Calculated properties

- SrRh2InSn (P4/nmm): DFT-r2SCAN absorption cross section per unit volume of a small sphere in water from 400 to 700 nm 25 μm²/μm³, absorption cross section per unit volume of a small sphere in water from 700 to 1350 nm 5.4 μm²/μm³
- CuAgAu4 (C2/m): DFT-r2SCAN absorption cross section per unit volume of a small sphere in water from 400 to 700 nm 33 μm²/μm³, absorption cross section per unit volume of a small sphere in water from 700 to 1350 nm 1.0 μm²/μm³
- Sr3Si5 (P-62m, #189): DFT-r2SCAN absorption cross section per unit volume of a small sphere in water from 400 to 700 nm 10 μm²/μm³, absorption cross section per unit volume of a small sphere in water from 700 to 1350 nm 6.9 μm²/μm³
- Y8GaGe3Se4 (R-3m): r2SCAN+rVV10 absorption cross section per unit volume of a small sphere in water from 400 to 700 nm 17 μm²/μm³, absorption cross section per unit volume of a small sphere in water from 700 to 1350 nm 8.9 μm²/μm³
- Y4Cu3Au (Pmm2, #25): DFT-r2SCAN absorption cross section per unit volume of a small sphere in water from 400 to 700 nm 29 μm²/μm³, absorption cross section per unit volume of a small sphere in water from 700 to 1350 nm 5.8 μm²/μm³
- ScMg2In (P4/mmm, #123): DFT-r2SCAN absorption cross section per unit volume of a small sphere in water from 400 to 700 nm 19 μm²/μm³, absorption cross section per unit volume of a small sphere in water from 700 to 1350 nm 6.7 μm²/μm³
- CmNi2Pt3 (P6/mmm, #191): DFT-r2SCAN absorption cross section per unit volume of a small sphere in water from 400 to 700 nm 15 μm²/μm³, absorption cross section per unit volume of a small sphere in water from 700 to 1350 nm 3.6 μm²/μm³
- Mn2CoZn (P4mm, #99): DFT-r2SCAN absorption cross section per unit volume of a small sphere in water from 400 to 700 nm 12 μm²/μm³, absorption cross section per unit volume of a small sphere in water from 700 to 1350 nm 5.3 μm²/μm³